Calculated properties

[ωB97X-D3(BJ)] gaseous SnF4(SMe2)⁻, doublet, anion of: (dimethyl sulfide)tetrafluorotin: Sn partial atomic charge (Hirshfeld) = 0.43 e, minimum Hirshfeld atomic charge q(F) = -0.38 e, most positive Hirshfeld charge on a single F atom = -0.33 e, Hirshfeld charge on the dimethyl sulfide ligand = 0.02 e, Hirshfeld spin density on Sn = 0.58, lowest Hirshfeld spin population on a single F atom = 0.02
[ωB97X-D3(BJ)] gaseous SnH3(SMe)⁻, doublet, anion of: trihydrido(methanethiolato)tin: Sn partial atomic charge (Hirshfeld) = -0.03 e, lowest Hirshfeld charge q(H) of any H atom bonded only to the central Sn = -0.19 e, highest Hirshfeld (stockholder) charge on a single-atom hydrogen ligand of the tin center = -0.15 e, Hirshfeld charge on the methanethiolato ligand = -0.47 e, Hirshfeld spin density on Sn = 0.51, minimum Hirshfeld spin population ρs among H atoms bonded only to the central Sn = 0.02
[ωB97X-D3(BJ)] gaseous SnMe(NMe2), name: (dimethylamido)(methyl)tin: Sn partial atomic charge (Hirshfeld) = 0.32 e, total Hirshfeld charge of the methyl group = -0.17 e, Hirshfeld (stockholder) charge on the dimethylamido moiety = -0.15 e
[ωB97X-D3(BJ)] gaseous SnMe3(OH)⁺, doublet, cation of: hydroxotrimethyltin: Sn partial atomic charge (Hirshfeld) = 0.75 e, least positive Hirshfeld group charge among the methyl ligands = 0.05 e, highest Hirshfeld charge on any one methyl ligand = 0.28 e, Hirshfeld charge of the hydroxo ligand = -0.15 e, Hirshfeld spin density on Sn = 0.14, lowest methyl ligand spin population (Hirshfeld) = 0.04
[ωB97X-D3(BJ)] gaseous SnFBr3⁻, doublet, anion of: tribromofluorotin: Sn partial atomic charge (Hirshfeld) = 0.34 e, F partial atomic charge (Hirshfeld) = -0.34 e, Hirshfeld charge on each Br atom = -0.33 e, Hirshfeld spin density on Sn = 0.35, Hirshfeld spin density on F = 0.02, integrated spin density on each Br atom (Hirshfeld partitioning) = 0.21
[ωB97X-D3(BJ)] gaseous SnH3(tBu), name: (tert-butyl)trihydridotin: Sn partial atomic charge (Hirshfeld) = 0.35 e, Hirshfeld charge of each terminal hydrogen attached directly to the central tin = -0.10 e, Hirshfeld (stockholder) charge of the tertiary butyl group = -0.06 e
[ωB97X-D3(BJ)] gaseous SnBr3⁻, singlet, anion of: tin tribromide: Sn partial atomic charge (Hirshfeld) = 0.13 e, Hirshfeld charge on each Br atom = -0.38 e
[ωB97X-D3(BJ)] gaseous SnH3(OH)⁺, doublet, cation of: trihydrido(hydroxo)tin: Sn partial atomic charge (Hirshfeld) = 0.72 e, Hirshfeld charge of each terminal hydrogen attached directly to the central tin = -0.01 e, Hirshfeld charge of the hydroxo ligand = 0.30 e, Hirshfeld spin density on Sn = 0.02, Hirshfeld spin density on each terminal H of the central Sn atom = 0, Hirshfeld ρs(OH ligand) = 0.95
[ωB97X-D3(BJ)] gaseous SnClI2, name: chlorodiiodotin: Sn partial atomic charge (Hirshfeld) = 0.36 e, Cl partial atomic charge (Hirshfeld) = -0.20 e, Hirshfeld charge on each I atom = -0.08 e, Hirshfeld spin density on Sn = 0.50, Hirshfeld spin density on Cl = 0.11, integrated spin density on each I atom (Hirshfeld partitioning) = 0.20
[ωB97X-D3(BJ)] gaseous SnEt3⁻, singlet, anion of: triethyltin: Sn partial atomic charge (Hirshfeld) = -0.04 e, stockholder (Hirshfeld) charge on each ethyl ligand = -0.32 e
[ωB97X-D3(BJ)] gaseous SnH3(NHtBu), name: (tert-butylamido)trihydridotin: Sn partial atomic charge (Hirshfeld) = 0.42 e, Hirshfeld charge of each terminal hydrogen attached directly to the central tin = -0.09 e, Hirshfeld charge on the tert-butylamido ligand = -0.14 e
[ωB97X-D3(BJ)] gaseous SnMe3(OH)⁻, doublet, anion of: hydroxotrimethyltin (remark: the ion is at best metastable): Sn partial atomic charge (Hirshfeld) = 0.23 e, least positive Hirshfeld group charge among the methyl ligands = -0.30 e, highest Hirshfeld charge on any one methyl ligand = -0.26 e, Hirshfeld charge of the hydroxo ligand = -0.41 e, Hirshfeld spin density on Sn = 0.54, lowest methyl ligand spin population (Hirshfeld) = 0.02
[ωB97X-D3(BJ)] gaseous SnH2(OH2)⁻, doublet, in loosely held pieces, anion of: aquadihydridotin: Sn partial atomic charge (Hirshfeld) = -0.49 e, Hirshfeld spin density on Sn = 0.94
[ωB97X-D3(BJ)] gaseous SnCp2, name: bis(cyclopentadienyl)tin: Sn partial atomic charge (Hirshfeld) = 0.39 e, Hirshfeld charge per Cp ligand = -0.20 e
[ωB97X-D3(BJ)] gaseous Sn(OMe)⁻, triplet, anion of: methoxotin: Sn partial atomic charge (Hirshfeld) = -0.52 e, q_Hirshfeld(OMe) = -0.48 e, Hirshfeld spin density on Sn = 1.85, Hirshfeld spin on the OMe ligand = 0.15
[ωB97X-D3(BJ)] gaseous SnCl(OH)2⁻, singlet, anion of: chlorodihydroxotin: Sn partial atomic charge (Hirshfeld) = 0.18 e, Cl partial atomic charge (Hirshfeld) = -0.45 e, min. Hirshfeld charge, single OH ligand = -0.37 e, maximum OH ligand charge (Hirshfeld) = -0.36 e
[ωB97X-D3(BJ)] gaseous SnHMe3, name: hydridotrimethyltin: Sn partial atomic charge (Hirshfeld) = 0.47 e, Hirshfeld charge of the monatomic H ligand on the Sn center = -0.11 e, Hirshfeld charge on each CH3 ligand = -0.12 e
[ωB97X-D3(BJ)] gaseous SnFI, name: fluoroiodotin: Sn partial atomic charge (Hirshfeld) = 0.49 e, F partial atomic charge (Hirshfeld) = -0.32 e, I partial atomic charge (Hirshfeld) = -0.17 e
[ωB97X-D3(BJ)] gaseous SnMe3(OMe)⁺, doublet, cation of: methoxotrimethyltin: Sn partial atomic charge (Hirshfeld) = 0.68 e, Hirshfeld charge on each CH3 ligand = 0.00 e, q_Hirshfeld(OMe) = 0.32 e, Hirshfeld spin density on Sn = 0.01, Hirshfeld Nα − Nβ for each methyl ligand = 0.02, Hirshfeld spin on the OMe ligand = 0.96
[ωB97X-D3(BJ)] gaseous SnH3(SH), name: trihydrido(sulfanyl)tin: Sn partial atomic charge (Hirshfeld) = 0.39 e, Hirshfeld charge of each terminal hydrogen attached directly to the central tin = -0.08 e, Hirshfeld charge of the sulfanyl group = -0.15 e
[ωB97X-D3(BJ)] gaseous SnMe2(SiH3)⁺, singlet, cation of: dimethyl(silyl)tin: Sn partial atomic charge (Hirshfeld) = 0.72 e, Hirshfeld charge on each CH3 ligand = 0.03 e, Hirshfeld partial charge on the silyl ligand = 0.21 e
[ωB97X-D3(BJ)] gaseous SnMe3(OiPr)⁻, doublet, anion of: isopropoxotrimethyltin (remark: the ion is at best metastable): Sn partial atomic charge (Hirshfeld) = 0.30 e, least positive Hirshfeld group charge among the methyl ligands = -0.30 e, highest Hirshfeld charge on any one methyl ligand = -0.25 e, net Hirshfeld charge on the OiPr ligand = -0.50 e, Hirshfeld spin density on Sn = 0.53, lowest methyl ligand spin population (Hirshfeld) = 0.02
[ωB97X-D3(BJ)] gaseous SnHF2⁺, singlet, cation of: difluorohydridotin: Sn partial atomic charge (Hirshfeld) = 1.25 e, H partial atomic charge (Hirshfeld) = 0.10 e, Hirshfeld charge on each F atom = -0.17 e
[ωB97X-D3(BJ)] gaseous SnMe2I2, name: diiododimethyltin: Sn partial atomic charge (Hirshfeld) = 0.43 e, Hirshfeld charge on each CH3 ligand = -0.07 e, Hirshfeld charge on each I atom = -0.15 e